Crystal, Space group, Case, Method, Remark, Result
dissociative electron capture by gaseous SnF2Cl2 to give SnFCl2 + F⁻, -, -, PBE0-D3(BJ)//ωB97X-D3(BJ), not checked against measurements, thermochemical threshold energy at 0 K 1.20 eV
"OH-terminated α-cristobalite SiO2(101), 4.9 single SiOH/nm²", -, "reaction O-SiMe3* + N2O → O-SiMe2(OMe)* + N2 (oxidant's insertion; following O-H* + SiMe3(NMe2) → O-SiMe3* + HNMe2; the grafted Si is bonded to one O of the surface), 1.63 nm² cell", transition-state theory on ωB97M-V//r2SCAN+rVV10 with a CCSD(T) cluster correction, not checked against measurements, "log10 of the rate of crossing the barrier in s⁻¹ (from the gas at 1 Torr, per free site, 100 °C) -31.0; log10 of the rate of crossing the barrier in s⁻¹ (from the gas at 1 Torr, per free site, 200 °C) -24.0; log10 of the rate of crossing the barrier in s⁻¹ (from the gas at 1 Torr, per free site, 300 °C) -19.4; log10 of the rate of crossing the barrier in s⁻¹ (from the gas at 1 Torr, per free site, 400 °C) -16.2; log10 of the rate constant of crossing the barrier in s⁻¹ (from the adsorbed state, 100 °C) -24.9; log10 of the rate constant of crossing the barrier in s⁻¹ (from the adsorbed state, 200 °C) -17.1"
the reaction SiI3CH3* → CH3* + SiI3* on Si-terminated PtSi(011) (axes b < a < c), -, -, r2SCAN+rVV10//rev-vdW-DF2, "the same calculation in rev-vdW-DF2 missed its lab check; only an estimate, as no saddle converged; further bonds break past the saddle", activation barrier from the adsorbed reactant 1.57 eV; energy of the transition state relative to the gas-phase reactant 0.82 eV
amorphous In-Ga-Zn-O (In:Ga:Zn = 4:2:3), -, "In atom (bonded to 5 O; 2.62 Å from the defect) at an O vacancy holding two H (charge +2; as one H on metal and a hydroxyl; the missing O was bonded to 3 In; nearest metals In at 2.1 Å, In at 2.5 Å, Zn at 2.8 Å, In at 2.9 Å and Zn at 3.4 Å)", DFT-r2SCAN, "such values missed their lab check, which had only other elements; a learned potential made the glass", quadrupole coupling C_Q of ¹¹⁵In 238 MHz; field-gradient asymmetry η 0.85
heavily arsenic-doped 3C-SiC (F-43m) with 0.926% silicon-site substitution (4.5×10²⁰ cm⁻³), -, "periodic array of neutral dopants, at the undoped r2SCAN lattice, no spin-orbit coupling", TASK on r2SCAN geometries, not checked against measurements, "band velocity relative to the undoped band's (corrected for the array's band folding, at the Fermi surface) 1; spectral weight kept by the unfolded band (at the Fermi surface) 99 %; share of the band on As (at the Fermi surface) 1.6 %; share of the band on the replaced atom before doping (at the Fermi surface) 0.6 %"
gaseous Ru(allyl)(cod), -, "name: (allyl)(1,5-cyclooctadiene)ruthenium", ωB97M-V//ωB97X-D3(BJ), -, Ru 4d share of the orbital emptied by vertical ionization 84 %; C 2p share of the orbital emptied by vertical ionization 10 %; root-mean-square radius of the orbital emptied by vertical ionization 1.4 Å
an isolated pair of neutral Nb and Cd atoms, -, "lowest electronic state found, head-on collision, by centre-of-mass energy", scalar-relativistic LDA, not checked against measurements, distance of closest approach (at 1 eV) 2.141 Å; distance of closest approach (at 3 eV) 1.985 Å; distance of closest approach (at 10 eV) 1.735 Å; distance of closest approach (at 30 eV) 1.470 Å; distance of closest approach (at 100 eV) 1.175 Å; distance of closest approach (at 300 eV) 0.927 Å
cubic C, Fd-3m, "B_C-v_C, charge 0, spin 1/2, about Cs symmetry, nucleus: C with 4 C at 1.54 to 1.56 Å, 2.44 Å from the atom with the most spin, mean of 2 alike, the lower in isotropic coupling's size of 2 such", DFT-HSE06, may be spin-contaminated, isotropic ¹³C hyperfine coupling a 24.3 MHz; axial ¹³C hyperfine coupling b (A∥ = a + 2b) 3.89 MHz; net spin on the atom (in its Voronoi cell) 0.029 electrons; net s spin on the atom (in its PAW sphere) 0.004 electrons; net p spin on the atom (in its PAW sphere) 0.018 electrons
O-site N dopant in amorphous InGaZnO (In/Ga/Zn = 2/1/1), -, "at an O site originally bonded to Ga at 1.84 Å, Zn at 1.86 Å, In at 2.14 Å, Fermi level at the conduction band minimum, against ½N2 and ½O2", DFT-HSE06, "a learned potential made the glass; not checked against measurements, and a related check on crystals missed; a single hole may be bound too weakly; one site in one model", formation energy (charge 0) 4.59 eV
the aqueous equilibrium [TiCl(OH)(H2O)4]²⁺ + Cl⁻ + H⁺ ⇌ [TiCl2(H2O)4]²⁺ + H2O, -, -, LC-ωPBE-D3(BJ)/SMD//B3LYP-D4 with no outer waters and a literature proton hydration energy, "not checked against measurements, and ωB97M-V/SMD's mean absolute error on binding constants is 8.1 log units", log10 of the equilibrium constant at 25 °C -4.8
the gas-phase reaction InH2(NEtMe) → InH + HNEtMe, -, -, ωB97M-V//PBE0-D3(BJ), not checked against measurements, reaction enthalpy at 298 K 23.5 kJ/mol; Gibbs energy of reaction at 298 K and 1 bar -20 kJ/mol; Gibbs energy of reaction at 500 K and 1 bar -49 kJ/mol; Gibbs energy of reaction at 700 K and 1 bar -77 kJ/mol
interstitial hydrogen near the interface between amorphous HfO2 and monolayer MoS2, -, "4.3 Å into the amorphous HfO2 from interface 1, bonded to 1 Hf + 1 O at charge +1, bonded to 2 Hf at charge -1", TASK, one site in one model; one charge is only metastable; its depth differs with its charge; the same calculation in HSE06 missed its lab check, transition level above valence band of monolayer MoS2 (+1/-1) 2.63 eV
amorphous InGaZnO4 of low density (4.75 g/cm³), -, "O atom (bonded to 3 In; 2.96 Å from the defect) at interstitial H (charge -1; as a hydroxyl; nearest metals Zn at 2.3 Å, In at 2.6 Å, In at 2.7 Å, In at 2.8 Å and Ga at 2.9 Å)", HSE06 on r2SCAN geometries, "such values missed their lab check; a learned potential made the glass; metals trap two of the electrons, and in HSE06 such forms are almost never as stable as charge +1; includes a lasting rearrangement of the glass", quadrupole coupling C_Q of ¹⁷O 5.42 MHz
dissociation of gaseous CuI into Cu and I atoms, -, -, PBE0-D3(BJ)//ωB97X-D3(BJ), "not checked against measurements; includes a large, rough spin-orbit shift", bond dissociation energy at 0 K 2.75 eV
aqueous [IrCl2(H2O)4]²⁺ ion, -, "octahedral, doublet", B3LYP-D4/C-PCM with no outer waters, -, O-H bond length of the most positive H 0.976 Å; zero-point energy 282.8 kJ/mol; coordination number of Ir 6
amorphous In-Ga-Zn-O (In:Ga:Zn = 1:1:4), -, "O atom (bonded to 2 In, 1 Ga and 1 Zn at 1.88 to 2.34 Å), defect-free, quenched sample 4", LAK on r2SCAN geometries, such values missed their lab check; a learned potential made the glass, quadrupole coupling C_Q of ¹⁷O 2.68 MHz
"Y,Nb-codoped polar orthorhombic HfO2 (Pca2₁) with 12.5% Y and 12.5% Nb on the cation sites", -, "stress-free, one quasi-random Hf24Y4Nb4O64 cell, single domain, axis 1 the long one and 3 along the polarization as counted from fluorite", DFT-r2SCAN, not checked against measurements, elastic constant C11 318 GPa; elastic constant C22 382 GPa; elastic constant C33 375 GPa; elastic constant C23 122 GPa; elastic constant C13 90 GPa; elastic constant C12 119 GPa
"elementary step 1,3-cyclohexadiene* → cyclo[CH2CHCHCHCHCH]* + H* over Ni(111)", -, "chd: 1,3-cyclohexadiene", harmonic transition-state theory on RPBE//rev-vdW-DF2, -, "log10 of the forward rate constant in s⁻¹ (200 °C) 10.8; log10 of the forward rate constant in s⁻¹ (300 °C) 11.2; log10 of the forward rate constant in s⁻¹ (400 °C) 11.4; log10 of the backward rate constant in s⁻¹ (300 °C, per site at unit coverages) 7.3; log10 of the reaction probability per collision from the gas (300 °C) -5.5"
a-TiO2 with a surface OH coverage of 4.1 per nm², -, "reaction O-H* + HfCl4 → O-HfCl3* + HCl at a full inhibitor layer of aniline (bound by aniline + OH* → C6H6N* + H2O; 2.7 per nm²), less one molecule per cell,, 1.46 nm² cell, gas at 10 Pa", transition-state theory on rev-vdW-DF2//r2SCAN+rVV10, not checked against measurements; one patch of a glass that a learned potential made; with estimated vibrations, Arrhenius activation energy of the reaction from the adsorbed state (250 °C) 0.71 eV; log10 of the rate constant of the reaction from the adsorbed state in s⁻¹ (250 °C) 6.3; log10 of the reverse rate constant in s⁻¹ (250 °C) 12.6; log10 of the reaction probability per collision (250 °C) 0.0
bare NiAl (110) substrate, -, "O atom (bonded to C, and to Al of the surface; one of 2 alike) of intact adsorbed W(CO)6, coverage 1.08 per nm²", r2SCAN+rVV10, "at best metastable, as a reacted form is lower", bond length O-C 1.24 Å; bond length O-Al (to the surface) 1.96 Å; height above the adsorbate-free surface's top heavy atom 2.0 Å
"loss of one H atom from adsorbed SiHI3 to the surface, forming SiI3* and H*, on Si-terminated TaSi2(10-12)", -, -, harmonic transition-state theory on r2SCAN+rVV10//rev-vdW-DF2, the same calculation in rev-vdW-DF2 missed its lab check on barriers, "log10 of the forward rate constant in s⁻¹ (200 °C) 11.2; log10 of the forward rate constant in s⁻¹ (300 °C) 11.5; log10 of the forward rate constant in s⁻¹ (400 °C) 11.7; log10 of the backward rate constant in s⁻¹ (300 °C, per site at unit coverages) 0.5; log10 of the reaction probability per collision from the gas (300 °C) -0.6"
gaseous Cu(OMe)2⁺, -, "triplet, cation of: dimethoxocopper", ωB97X-D3(BJ), a ground state's spin is unsure, Cu-O distance (center to ligand) 1.823 Å; O-Cu-O angle 178 degrees
the reaction AlI* + H* → Al* + HI* on Al/Co-terminated CoAl(110), -, -, optB88-vdW//rev-vdW-DF2, this method puts whole depositions too far uphill, reaction energy (each species adsorbed separately) 2.13 eV
"fluorinated monoclinic HfO2(001), with 7.6 bridging F per nm², after replacing 1.9 O per nm² by 2 F each", -, 1.05 nm² cell, r2SCAN+rVV10, the starting surface has a lower form, highest occupied level of the slab (relative to vacuum) -8.77 eV; lowest unoccupied level of the slab (relative to vacuum) -4.03 eV